DFT results

| crystal | theory | remark | conduction band lineup (top layer measured from the bottom layer) [eV] |
|---|---|---|---|
| 2D heterostructure WS2/MoSeS | r2SCAN+rVV10 with HSE06 band edges | - | 0.551 |
| 2D heterostructure PtSeTe/HfSSe | r2SCAN+rVV10 with HSE06 band edges | unreliable, as it has next to no gap | 0.964 |